{"compound": "O on C's site near the interface of SiO2 on 4H-SiC(11-20)", "system": "2.5 Å into the 4H-SiC from interface 1", "method": "TASK", "remark": "one site in one model; shallow levels aren't counted", "trap charge state in equilibrium with E_F at E_v of 4H-SiC [e]": 1, "stable charge state at the CBM of 4H-SiC [e]": 0.00}